AlGaInBP$_4$ in Cm, #8
functional: PET-MAD-S 1.6+D3(BJ) (machine-learned potential)
enthalpy of mixing ΔH$_{mix}$ from the Cm end members Ga$_2$AlBP$_4$ and In$_2$AlBP$_4$: 5.030 meV/atom